When Y on Ti's site next to interstitial H in anatase TiO2 [I41/amd] (in its lowest form at each charge) is calculated with r2SCAN meta-GGA (remark: not checked against measurements), the lowest principal value of the elastic dipole (positive if it expands the crystal) (charge 0) is 17.8 eV, the middle principal value of the elastic dipole (positive if it expands the crystal) (charge 0) is 20.4 eV and the highest principal value of the elastic dipole (positive if it expands the crystal) (charge 0) is 27.2 eV.
When interstitial Ga in wurtzite GaN [P63mc] (in its lowest form at each charge) is calculated with HSE06 hybrid DFT (remark: not checked against measurements), the lowest principal value of the elastic dipole (positive if it expands the crystal) (charge +2, Fermi level at the valence band top) is 21.5 eV, the middle principal value of the elastic dipole (positive if it expands the crystal) (charge +2, Fermi level at the valence band top) is 21.5 eV and the highest principal value of the elastic dipole (positive if it expands the crystal) (charge +2, Fermi level at the valence band top) is 24.2 eV.
We ran DD-r2SCAN on In(Ga) in monoclinic Ga₂O₃ (lowest formation energy configuration for each q) (remark: not checked against measurements) and found that its lowest principal value of the elastic dipole (positive if it expands the crystal) (charge 0) is 8.9 eV, its middle principal value of the elastic dipole (positive if it expands the crystal) (charge 0) is 10.5 eV and its highest principal value of the elastic dipole (positive if it expands the crystal) (charge 0) is 12.0 eV.
We ran DD-r2SCAN on Cᵢ-As(Si) in diamond cubic Si (lowest formation energy configuration for each q) and found that its lowest principal value of the elastic dipole (positive if it expands the crystal) (charge -1, Fermi level at the valence band top) is -5.5 eV, its middle principal value of the elastic dipole (positive if it expands the crystal) (charge -1, Fermi level at the valence band top) is 1.8 eV and its highest principal value of the elastic dipole (positive if it expands the crystal) (charge -1, Fermi level at the valence band top) is 16.5 eV.
We ran r2SCAN meta-GGA on Mg(Al) in C16 Al₂Cu (remark: not checked against measurements) and found that its lowest principal value of the elastic dipole (positive if it expands the crystal) is 2.2 eV, its middle principal value of the elastic dipole (positive if it expands the crystal) is 2.5 eV and its highest principal value of the elastic dipole (positive if it expands the crystal) is 3.9 eV.
When Irᵢ in β-N₄Si₃ (lowest formation energy configuration for each q) is calculated with DD-r2SCAN (remark: not checked against measurements), the lowest principal value of the elastic dipole (positive if it expands the crystal) (charge -1, Fermi level at the valence band top) is -5.9 eV, the middle principal value of the elastic dipole (positive if it expands the crystal) (charge -1, Fermi level at the valence band top) is 13.4 eV and the highest principal value of the elastic dipole (positive if it expands the crystal) (charge -1, Fermi level at the valence band top) is 16.7 eV.
We ran HSE06 hybrid DFT on N(O) in orthorhombic HfO₂ [#29] (lowest formation energy configuration for each q) (remark: the supercell may bias an open shell's anisotropy; not checked against measurements) and found that its lowest principal value of the elastic dipole (positive if it expands the crystal) (charge 0) is -0.4 eV, its middle principal value of the elastic dipole (positive if it expands the crystal) (charge 0) is 3.7 eV and its highest principal value of the elastic dipole (positive if it expands the crystal) (charge 0) is 4.5 eV.
We ran r2SCAN meta-GGA on Sb(Si) in quartz (O₂Si) [#154] (lowest formation energy configuration for each q) (remark: the supercell may bias an open shell's anisotropy; not checked against measurements) and found that its lowest principal value of the elastic dipole (positive if it expands the crystal) (charge 0) is -0.6 eV, its middle principal value of the elastic dipole (positive if it expands the crystal) (charge 0) is 2.9 eV and its highest principal value of the elastic dipole (positive if it expands the crystal) (charge 0) is 9.8 eV.
When Zr(Al) in 2H-AlN (lowest formation energy configuration for each q) is calculated with DD-r2SCAN (remark: not checked against measurements), the lowest principal value of the elastic dipole (positive if it expands the crystal) (charge 0) is 8.1 eV, the middle principal value of the elastic dipole (positive if it expands the crystal) (charge 0) is 14.8 eV and the highest principal value of the elastic dipole (positive if it expands the crystal) (charge 0) is 18.4 eV.
When Oᵢ-Hf(In) in monoclinic GaInO₄Zn [#10] (cation-ordered cell, minimum-energy defect configuration for every charge state) is calculated with HSE06 hybrid DFT (remark: not checked against measurements), the lowest principal value of the elastic dipole (positive if it expands the crystal) (charge -1, Fermi level at the valence band top) is -1.3 eV, the middle principal value of the elastic dipole (positive if it expands the crystal) (charge -1, Fermi level at the valence band top) is 4.8 eV and the highest principal value of the elastic dipole (positive if it expands the crystal) (charge -1, Fermi level at the valence band top) is 11.5 eV.
When Pd(Ru) in hcp Ru [#194] is calculated with RPBE (remark: the same calculation in PBEsol missed its lab check), the lowest principal value of the elastic dipole (positive if it expands the crystal) is 2.2 eV, the middle principal value of the elastic dipole (positive if it expands the crystal) is 2.2 eV and the highest principal value of the elastic dipole (positive if it expands the crystal) is 3.3 eV.
We ran HSE06 hybrid DFT on v(O)-Si(Al) in theta-Al₂O₃ [#12] (lowest formation energy configuration for each q) (remark: the supercell may bias an open shell's anisotropy; not checked against measurements) and found that its lowest principal value of the elastic dipole (positive if it expands the crystal) (charge 0) is -10.8 eV, its middle principal value of the elastic dipole (positive if it expands the crystal) (charge 0) is -3.3 eV and its highest principal value of the elastic dipole (positive if it expands the crystal) (charge 0) is 2.3 eV.
When interstitial O in 4H-SiC [P63mc] (in the lowest form on its migration path) is calculated with HSE06 hybrid DFT (remark: unreliable, as a carrier is only weakly bound; not checked against measurements), the lowest principal value of the elastic dipole (positive if it expands the crystal) (charge -2, Fermi level at the valence band top) is 11.0 eV, the middle principal value of the elastic dipole (positive if it expands the crystal) (charge -2, Fermi level at the valence band top) is 11.0 eV and the highest principal value of the elastic dipole (positive if it expands the crystal) (charge -2, Fermi level at the valence band top) is 21.9 eV.
We ran HSE06 hybrid DFT on Hᵢ-F(O) in tetragonal HfO₄Si [#141] (lowest formation energy configuration for each q) (remark: not checked against measurements) and found that its lowest principal value of the elastic dipole (positive if it expands the crystal) (charge 0) is -1.1 eV, its middle principal value of the elastic dipole (positive if it expands the crystal) (charge 0) is 2.6 eV and its highest principal value of the elastic dipole (positive if it expands the crystal) (charge 0) is 10.9 eV.
When interstitial H in monoclinic ZrO2 [P21/c] (in the lowest form on its migration path) is calculated with r2SCAN meta-GGA (remark: not checked against measurements), the lowest principal value of the elastic dipole (positive if it expands the crystal) (charge -1, Fermi level at the valence band top) is -1.4 eV, the middle principal value of the elastic dipole (positive if it expands the crystal) (charge -1, Fermi level at the valence band top) is 3.2 eV and the highest principal value of the elastic dipole (positive if it expands the crystal) (charge -1, Fermi level at the valence band top) is 8.9 eV.
When S(Si) in MnP-type NiSi is calculated with DFT (PBEsol) (remark: not checked against measurements), the lowest principal value of the elastic dipole (positive if it expands the crystal) is 0.9 eV, the middle principal value of the elastic dipole (positive if it expands the crystal) is 1.7 eV and the highest principal value of the elastic dipole (positive if it expands the crystal) is 2.1 eV.
We ran HSEsol on Hᵢ in cubic C [#227] (lowest formation energy configuration for each q) and found that its lowest principal value of the elastic dipole (positive if it expands the crystal) (charge -1, Fermi level at the valence band top) is 2.5 eV, its middle principal value of the elastic dipole (positive if it expands the crystal) (charge -1, Fermi level at the valence band top) is 2.5 eV and its highest principal value of the elastic dipole (positive if it expands the crystal) (charge -1, Fermi level at the valence band top) is 42.4 eV.
We ran HSE06 hybrid DFT on v(O)-Al(Zr) in monoclinic HfO₄Zr [#7] (ordered alloy, lowest-energy configuration for each charge state) (remark: not checked against measurements) and found that its lowest principal value of the elastic dipole (positive if it expands the crystal) (charge +1, Fermi level at the valence band top) is -7.5 eV, its middle principal value of the elastic dipole (positive if it expands the crystal) (charge +1, Fermi level at the valence band top) is -0.4 eV and its highest principal value of the elastic dipole (positive if it expands the crystal) (charge +1, Fermi level at the valence band top) is 6.1 eV.
When Pd on In's site in bixbyite In2O3 [Ia-3] (in its lowest form at each charge) is calculated with r2SCAN meta-GGA (remark: the supercell may bias an open shell's anisotropy; not checked against measurements), the lowest principal value of the elastic dipole (positive if it expands the crystal) (charge 0) is -6.0 eV, the middle principal value of the elastic dipole (positive if it expands the crystal) (charge 0) is -3.3 eV and the highest principal value of the elastic dipole (positive if it expands the crystal) (charge 0) is -0.9 eV.
When v(Co)-Ag(Co) in fluorite-type CoSi₂ (at the lowest point of the migration energy curve) is calculated with RPBE (remark: not checked against measurements), the lowest principal value of the elastic dipole (positive if it expands the crystal) is 4.9 eV, the middle principal value of the elastic dipole (positive if it expands the crystal) is 8.2 eV and the highest principal value of the elastic dipole (positive if it expands the crystal) is 9.2 eV.
We ran r2SCAN meta-GGA on interstitial S in diamond-cubic Ge [Fd-3m] (in the lowest form on its migration path) (remark: this method missed its lab check) and found that its lowest principal value of the elastic dipole (positive if it expands the crystal) (charge 0) is 4.0 eV, its middle principal value of the elastic dipole (positive if it expands the crystal) (charge 0) is 5.8 eV and its highest principal value of the elastic dipole (positive if it expands the crystal) (charge 0) is 23.3 eV.
When Ir on Si's site in zinc-blende SiGe [F-43m] (an ordered alloy, in its lowest form at each charge) is calculated with r2SCAN meta-GGA (remark: the same atoms are lower as another defect; the spin is unsure; not checked against measurements), the lowest principal value of the elastic dipole (positive if it expands the crystal) (charge -1, Fermi level at the valence band top) is -5.8 eV, the middle principal value of the elastic dipole (positive if it expands the crystal) (charge -1, Fermi level at the valence band top) is -4.8 eV and the highest principal value of the elastic dipole (positive if it expands the crystal) (charge -1, Fermi level at the valence band top) is 9.8 eV.